r²SCAN+U predicts that Mg2Nb2VO8 (C2/c) (remark: without LO-TO splitting) has a highest optical phonon frequency at Γ of 812 cm^-1.